Calculated properties

Within HSE06, a normal As–As bond in the vicinity of the GaAs(001)/Al2O3 interface (GaAs with As termination) (1.0 Å into the GaAs from interface 1, the upper As-terminated (001) face of GaAs against Al2O3, at a site bonded to 1 As + 2 Ga) (remark: one site in one model; shallow levels aren't counted) is found to have a defect charge q stable over the whole GaAs bandgap of 0.00 e.
Within HISS, the complex formed by Au on a lattice site and S on a lattice site in diamond cubic Si (space group Fd-3m, cubic) (net spin 2 μB at charge +1 and 1 μB at charge 0) (remark: the spin is unsure; such barriers missed their lab check, and real ones can be far lower) is found to have a Marcus activation energy for electron capture by the defect in charge state +1 of 0.43 eV and an activation barrier for capture of a hole at charge 0, Marcus model of 0.38 eV.
4-layer GaS in the AbbA-BaaB-AbbA-BaaB stacking order (sites lettered from the bottom, anions in capitals) was studied in HSE06 on r2SCAN+rVV10 geometries (remark: not checked against measurements), where its computed energy band gap equals 2.53 eV.
Within r2SCAN, substitutional palladium on an titanium site in a-TiB2 (mean over sites) (remark: not checked against measurements; a learned potential made the glass; some hops end in hardly any well; some hops differ from the host atom's; sites were chosen for an easy hop of the host's atom) is found to have a difference in vacancy-mediated diffusion activation energy from Ti self-diffusion, taken as barrier difference less vacancy binding energy of -1.00 eV.
Janus monolayer SiGeSe2 of SnS type with Si–Se in the top sublayer and Ge–Se in the bottom sublayer (uniform polarization reversal at fixed lattice) was studied in LDA (remark: not checked against measurements), where its energy barrier for polarization reversal equals 38.35 meV per 4-atom cell.
Within HSE06 on r2SCAN geometries, an Ni atom dissolved interstitially in amorphous MgSiO3 (charge 0, mean over cells' lowest sites) (remark: not checked against measurements; a learned potential made the glass; the glass settled further in some cells) is found to have a solution energy (atomic Ni reference) of -1.37 eV.
Within ωB97X-D3(BJ), the gas-phase ligand exchange Ni(acac)2 + Si2H6 → NiH(acac) + CH3C(O)CHC(CH3)OSiH2SiH3 (acac: acetylacetonate) is found to have a reacting Si-H bond distance in reactant 2 of 1.49 Å, a second-reactant Mayer bond order for the Si–H bond that undergoes reaction of 0.95 and a net atomic charge of the reacting Si in reactant 2 by Hirshfeld partitioning of 0.2 e.
Within r2SCAN on HSE06 geometries, N on O's site next to Sc on Zr's site in monoclinic ZrO2 (space group P21/c) (charge -1, spin 1/2, on the O site with 4 Zr at a mean 2.21 Å, about C1 symmetry, nucleus: O with 3 Zr at 2.13 to 2.25 Å and 1 Sc at 2.20 Å, 2.75 Å from the atom with the most spin) (remark: this charge is never the stable one) is found to have an e²qQ/h for ¹⁷O of -0.74 MHz and a site spin magnetisation (Voronoi-cell integration) of 0.032 electrons.